Computed values

r2SCAN + transition-state theory with r2SCAN vibrations predicts that the Al adatom on Al-terminated CsCl-type RhAl(210) (ideal cut, lowest-energy termination) (remark: this method missed its lab check on pure metals' adatoms; uses lower magnetic states in which it wasn't relaxed) has a log10 of the defect's own diffusion coefficient in cm²/s at 300 °C (along [001]) of -4.9, a log10 of the surface mass-transport diffusivity δD in cm³/s at 100 °C (along [001], stoichiometric crystal) of -32.0, a log10 of the surface mass-transport diffusivity δD in cm³/s at 300 °C (along [001], stoichiometric crystal) of -24.4 and a log10 of the surface mass-transport diffusivity δD in cm³/s at 400 °C (along [001], stoichiometric crystal) of -22.3.

HSE06-D3(BJ)//r2SCAN+rVV10 predicts that the reaction Pb* + F* + Si(CH3)3(OCH3)(g) → Pb(OCH3)* + SiF(CH3)3(g) at a top Pb atom (originally bonded to 7 F) on β-PbF2(111) (1.35 nm² cell) (remark: not checked against measurements) has a reaction energy of the ligand's uptake of 0.34 eV.

r2SCAN meta-GGA gives an O atom (bonded to 1 In and 3 Zn; 3.17 Å from the defect) at an O vacancy holding one H (charge +1; as H on metal; the missing O was bonded to 2 In and 1 Ga; nearest metals Ga at 1.9 Å, In at 2.3 Å, In at 2.6 Å, Zn at 2.8 Å and In at 3.1 Å) in amorphous InGaZnO4 quenched at 270 K/ps (remark: not checked against measurements; a learned potential made the glass; without the cell's charged background, about 0.2 eV higher per unit of positive charge; with the core hole its sign may differ) an initial-state O 1s binding-energy shift (relative to its element's mean in the defect-free film) of -0.06 eV and an initial-state O 1s binding-energy shift (relative to the same atom without the defect) of 0.09 eV.

ωB97M-V/SMD//B3LYP-D4 predicts that the third intermediate in the aqueous cleavage of the Si-O bond of Si(OH)F2-OSiH3 (a cluster model of SiO2) by acid hydrolysis with H3O⁺ (3 further explicit waters, etchant at 1 mol/L, associative path; at this point: adduct) has a Si-O Wiberg bond order (bond to the leaving group) of 0.39, an intrinsic atomic orbital charge on the central Si of 1.99 e and an intrinsic atomic orbital charge on the leaving O of -0.83 e.